DFT results

According to HSE06 + Boltzmann transport with a constant mean free path, LiIr (P-6m2) (r2SCAN structure) (remark: the same calculation in r2SCAN missed its lab check; so anisotropic that a polycrystal's value can lie far from the mean; numerically unsure, as it hardly conducts in one direction) has a 1/(e·abs(mean RH)) at 295 K of 2.12 ×10²² cm⁻³.

At the scalar-relativistic r²SCAN level, a pair of neutral He and Mo atoms in vacuum (μ < 0 if Mo is δ−, lowest-energy electronic solution found) shows a dipole moment at R = 0.07 Å of 0.37 D, a dipole moment at R = 0.1 Å of 0.29 D, a dipole moment at R = 0.125 Å of 0.30 D, a dipole moment at R = 0.15 Å of 0.33 D, a dipole moment at R = 0.2 Å of 0.37 D and a dipole moment at R = 0.25 Å of 0.41 D.